{"formula": "InSbO4", "sg": "P4/m", "xc": "DFT-PBEsol", "modulus of rigidity (G) [GPa]": 29, "elastic modulus (E) [GPa]": 78}
{"formula": "F3OSb", "sg": "#11", "xc": "r²SCAN+rVV10", "modulus of rigidity (G) [GPa]": 27, "elastic modulus (E) [GPa]": 64}
{"formula": "Al2BiLaO6", "sg": "#146", "xc": "DFT-r2SCAN", "modulus of rigidity (G) [GPa]": 109, "elastic modulus (E) [GPa]": 272}
{"formula": "As3BaFeRh3", "sg": "#67", "xc": "DFT-r2SCAN", "modulus of rigidity (G) [GPa]": 45, "elastic modulus (E) [GPa]": 118}
{"formula": "Ba8O24Sb4Zr3", "sg": "#221", "xc": "DFT-r2SCAN", "modulus of rigidity (G) [GPa]": 88, "elastic modulus (E) [GPa]": 217}
{"formula": "Al5Cu2Mn9", "sg": "#166", "xc": "DFT-r2SCAN", "modulus of rigidity (G) [GPa]": 48, "elastic modulus (E) [GPa]": 121}
{"formula": "Lu3YS6", "sg": "Fdd2", "xc": "DFT-r2SCAN", "modulus of rigidity (G) [GPa]": 37, "elastic modulus (E) [GPa]": 90}
{"formula": "Pt3Cu4Be16Ge", "sg": "P-43m", "xc": "DFT-r2SCAN", "modulus of rigidity (G) [GPa]": 130, "elastic modulus (E) [GPa]": 308}
{"formula": "LiMoN2", "sg": "#160", "xc": "DFT-r2SCAN", "modulus of rigidity (G) [GPa]": 80, "elastic modulus (E) [GPa]": 208}
{"formula": "Li2Zn5TiS8", "sg": "P-4", "xc": "DFT-r2SCAN", "modulus of rigidity (G) [GPa]": 24, "elastic modulus (E) [GPa]": 63}
{"formula": "AlLa2Rh2", "sg": "#15", "xc": "DFT-r2SCAN", "modulus of rigidity (G) [GPa]": 19, "elastic modulus (E) [GPa]": 53}
{"formula": "Mn2Rh3Sb", "sg": "#164", "xc": "DFT-r2SCAN", "modulus of rigidity (G) [GPa]": 83, "elastic modulus (E) [GPa]": 216}